First-principles data

* amorphous TeO2, reaction Te-O + NH3 → Te-NH2 + H-O of one molecule with one Te-O bond, at one 1.84 Å bond picked for a low transition state, with the attacked Te bonded to 4 O, and the leaving O to 1 Te, with the molecule beside it, before it reacts: r2SCAN+rVV10 (remark: a learned potential made the glass) distance from the attacked Te to the leaving O 1.86 Å, distance from the attacked Te to the molecule's N 2.18 Å, distance from the molecule's N to the transferred H 1.02 Å, distance from the leaving O to the transferred H 2.60 Å